Calculated properties

According to r2SCAN meta-GGA, a (010)-oriented surface of orthorhombic CGe3Si3Sn in Amm2 (20.6-Å-thick slab) (remark: doubtful: it includes the strain energy of another functional's geometry) has a γ_surf of 0.44 J/m^2. According to DFT (PBEsol), a (100)-oriented surface of tetragonal Al5Mn2Sc in I4/mmm (9.8-Å-thick slab) has a γ_surf of 1.90 J/m^2. At the DFT-LDA level, a (100)-oriented surface of orthorhombic Ni3V in Pmmn (8.1-Å-thick slab) (remark: doubtful: it includes the strain energy of another functional's geometry) shows a γ_surf of 2.70 J/m^2. According to r2SCAN meta-GGA, a (100)-oriented surface of tetragonal HfPt2ScSr in I-4m2 (9.1-Å-thick slab) has a γ_surf of 1.37 J/m^2. At the HSE06 hybrid DFT level, a (10-10)-oriented surface of rhombohedral Ag2GaPdY4 in R-3m (7.2-Å-thick slab) (remark: doubtful: it includes the strain energy of another functional's geometry) shows a γ_surf of 1.16 J/m^2. According to r2SCAN meta-GGA, a (11-20)-oriented surface of rhombohedral CaSeTeY in R3m (6.3-Å-thick slab) has a γ_surf of 0.81 J/m^2. At the DFT (PBEsol) level, a (11-20)-oriented surface of rhombohedral CoNiSn4 in R-3m (8.7-Å-thick slab) shows a γ_surf of 0.93 J/m^2. According to DFT-LDA, the (100) surface of Pd2Au2Bi in P4/mbm (14.5 Å film) (remark: doubtful: it includes the strain energy of another functional's geometry) has a γ_surf of 1.36 J/m^2. According to r²SCAN+SOC, a (110)-oriented surface of cubic AuGeZn in F-43m (6.4-Å-thick slab) (remark: doubtful: it includes the strain energy of another functional's geometry) has a γ_surf of 0.87 J/m^2. According to PET-MAD-S 1.6 (machine-learned potential), the (100) surface of CaPdPtGe2 in P4/nmm (8.6 Å film) has a γ_surf of 0.99 J/m^2. At the DFT (PBEsol) level, a (100)-oriented surface of orthorhombic Bi2MgSr2 in Cmc21 (9.7-Å-thick slab) shows a γ_surf of 0.73 J/m^2. At the HSEsol level, a (11-20)-oriented surface of trigonal Ag2AuIn in P-3m1 (9.1-Å-thick slab) (remark: doubtful: it includes the strain energy of another functional's geometry) shows a γ_surf of 0.74 J/m^2.